| Compound | Space group | Case | Method | Result |
|---|---|---|---|---|
| MnCo2Al | Fm-3m, cubic | substitutional Mg impurity at the Mn site (Mg_Mn), 1 of 8 replaced | r²SCAN | lattice constant a 5.679 Å; average distance from the impurity site to the 8 nearest atoms 2.509 Å; atomic volume change ΔΩ/Ω0 0.925 % |
| Cu4CaCdSi2Te8 | Amm2 | - | MN15 | computed VBM–CBM gap 2.52 eV |